DFT results

r²SCAN+rVV10 gives CeScI4 in P2/m a magnitude of the spin contribution to the cerium magnetic moment in the presence of SOC of 1.47 μ_B, a magnitude of the spin contribution to the scandium magnetic moment in the presence of SOC of 0.68 μ_B and a net spin moment μS from a spin-orbit calculation of 2.92 μB per formula unit.
r2SCAN meta-GGA gives Ca2MnPt4Ge3 in P-4m2 a magnitude of the spin contribution to the manganese magnetic moment in the presence of SOC of 3.92 μ_B.
r²SCAN+U predicts that FrMnF4·2H2O in C2/c has a magnitude of the spin contribution to the manganese magnetic moment in the presence of SOC of 3.29 μ_B and a net spin moment μS from a spin-orbit calculation of 4.00 μB per formula unit.
r²SCAN+rVV10 gives Am2Bi in I4/mmm a magnitude of the spin contribution to the bismuth magnetic moment in the presence of SOC of 0.15 μ_B and a net spin moment μS from a spin-orbit calculation of 14.29 μB per formula unit.
r2SCAN meta-GGA gives Fe2Pd5Pt5 in C2/m a magnitude of the spin contribution to the iron magnetic moment in the presence of SOC of 3.53 μ_B, a magnitude of the spin contribution to the palladium magnetic moment in the presence of SOC of 0.29 μ_B, a magnitude of the spin contribution to the platinum magnetic moment in the presence of SOC of 0.35 μ_B and a net spin moment μS from a spin-orbit calculation of 9.93 μB per formula unit.
r²SCAN+rVV10 gives La2ThPuSe4 in P2/m a magnitude of the spin contribution to the plutonium magnetic moment in the presence of SOC of 4.94 μ_B.
r²SCAN+U predicts that Ac3AgCo2O9 in Cc has a magnitude of the spin contribution to the silver magnetic moment in the presence of SOC of 0.56 μ_B.
r²SCAN+rVV10 gives Ti3VTe6 in R-3 a magnitude of the spin contribution to the vanadium magnetic moment in the presence of SOC of 2.34 μ_B and a net spin moment μS from a spin-orbit calculation of 4.80 μB per formula unit.
r2SCAN meta-GGA predicts that Sc3CoIr2 in Cmmm has a magnitude of the spin contribution to the scandium magnetic moment in the presence of SOC of 0.16 μ_B, a magnitude of the spin contribution to the cobalt magnetic moment in the presence of SOC of 1.28 μ_B and a net spin moment μS from a spin-orbit calculation of 0.22 μB per formula unit.
r²SCAN+U predicts that RbFeSbF6 in P1 has a magnitude of the spin contribution to the iron magnetic moment in the presence of SOC of 3.36 μ_B and a net spin moment μS from a spin-orbit calculation of 4.00 μB per formula unit.
r²SCAN+U gives Ba2ScNpO6 in Fm-3m a magnitude of the spin contribution to the neptunium magnetic moment in the presence of SOC of 1.69 μ_B.
r²SCAN+U+rVV10 gives CrI3 (chromic iodide) in R-3 a magnitude of the spin contribution to the chromium magnetic moment in the presence of SOC of 3.20 μ_B and a net spin moment μS from a spin-orbit calculation of 3.02 μB per formula unit.
r2SCAN meta-GGA predicts that Sc4CoRh2Au in R-3m has a magnitude of the spin contribution to the cobalt magnetic moment in the presence of SOC of 1.52 μ_B and a magnitude of the spin contribution to the rhodium magnetic moment in the presence of SOC of 0.21 μ_B.
r²SCAN+rVV10 predicts that KZn2PuCl8 in R-3 has a magnitude of the spin contribution to the plutonium magnetic moment in the presence of SOC of 4.56 μ_B and a net spin moment μS from a spin-orbit calculation of 4.86 μB per formula unit.
r2SCAN meta-GGA gives La6AuZn2 in Fmmm a magnitude of the spin contribution to the lanthanum magnetic moment in the presence of SOC of 0.25 μ_B and a net spin moment μS from a spin-orbit calculation of 3.60 μB per formula unit.
r2SCAN meta-GGA predicts that CrNi2Ir2 in Immm has a magnitude of the spin contribution to the chromium magnetic moment in the presence of SOC of 2.20 μ_B and a magnitude of the spin contribution to the nickel magnetic moment in the presence of SOC of 0.26 μ_B.
r²SCAN+U predicts that CaAc3Mn4O12 in Amm2 has a magnitude of the spin contribution to the manganese magnetic moment in the presence of SOC of 3.31 μ_B and a net spin moment μS from a spin-orbit calculation of 14.99 μB per formula unit.
r2SCAN meta-GGA gives TaNbMnFe in F-43m a magnitude of the spin contribution to the manganese magnetic moment in the presence of SOC of 0.20 μ_B and a magnitude of the spin contribution to the iron magnetic moment in the presence of SOC of 1.65 μ_B.
r2SCAN meta-GGA predicts that Ta3Mn2Rh in P4/mmm has a magnitude of the spin contribution to the rhodium magnetic moment in the presence of SOC of 0.30 μ_B.
r²SCAN+U gives RbUPuO6 in C2/m a magnitude of the spin contribution to the plutonium magnetic moment in the presence of SOC of 2.57 μ_B and a net spin moment μS from a spin-orbit calculation of 2.84 μB per formula unit.
r2SCAN meta-GGA gives SrCuNpS3 in Cmcm a magnitude of the spin contribution to the neptunium magnetic moment in the presence of SOC of 3.47 μ_B and a net spin moment μS from a spin-orbit calculation of 3.87 μB per formula unit.
r²SCAN+U gives BiCuF6 in R-3 a magnitude of the spin contribution to the copper magnetic moment in the presence of SOC of 1.19 μ_B.
r2SCAN meta-GGA gives Am5CmN6 in C2/m a magnitude of the spin contribution to the americium magnetic moment in the presence of SOC of 5.37 μ_B, an abs(ms) on Cm (SOC) of 6.32 μ_B, a magnitude of the spin contribution to the nitrogen magnetic moment in the presence of SOC of 0.30 μ_B and a net spin moment μS from a spin-orbit calculation of 36.00 μB per formula unit.
r2SCAN meta-GGA predicts that LiPuOTe in P4/nmm has a magnitude of the spin contribution to the plutonium magnetic moment in the presence of SOC of 4.23 μ_B and a net spin moment μS from a spin-orbit calculation of 4.84 μB per formula unit.